IrCoSb6 [C2/m], temperature: 300, grain: 50
functional: Boltzmann equation in the hybrid HSE06
remark: k-mesh untested
mean lattice thermal conductivity at 300 K by the Boltzmann equation in HSE06: 16.46 W/(m K)
lattice thermal conductivity in its worst direction at 300 K by the Boltzmann equation in HSE06: 15.50 W/(m K)
ratio of the best direction's lattice thermal conductivity to the worst's at 300 K by the Boltzmann equation in HSE06: 1.13
mean lattice thermal conductivity in HSE06 at 300 K in grains of 50 nm: 4.1 W/(m K)